DFT results

1. N vacancy near the pseudomorphic Al0.5Ga0.5N/GaN(0001) interface, 6.2 Å into the GaN from interface 2, the N face, (000-1), of GaN against Al0.5Ga0.5N, at a site bonded to 4 Ga: HSE06 hybrid DFT (remark: one site in one model; this method missed its lab check) E_t − E_v (+1/0), Al0.5Ga0.5N 3.34 eV, CTL (+1/0) depth below the Al0.5Ga0.5N CBM 0.81 eV, E_t − E_v (0/-1), GaN 3.18 eV, CTL (0/-1) depth below the GaN CBM 0.03 eV, E_t − E_v (0/-1), Al0.5Ga0.5N 3.40 eV, CTL (0/-1) depth below the Al0.5Ga0.5N CBM 0.74 eV